Simulation summary

r2SCAN+rVV10 predicts that the (31-2) surface of CaAgZn (space group C2/m) has a work function φ of 3.39 eV.
r2SCAN+rVV10 gives As4 Cd1 Pb2 Zn1 (space group #82) an atomic volume of 27.9 Å^3/atom.
HSE06 gives CsCu2Se3 (space group C2/m) a theoretical smallest valence-to-conduction band separation at the same k-point of 0.53 eV.
G0W0 with spin-orbit coupling predicts that Mg1 S3 Zn2 (space group #44) has a theoretical band gap of 4.09 eV.